DFT results

When the (10-10) surface of Ti3In3Al2 (P-62m) (12.8 Å film) is calculated with MS0, the near-Fermi-level density of states (DOS, window half-width ≈ 0.2 eV) is 0.616 states/eV per atom.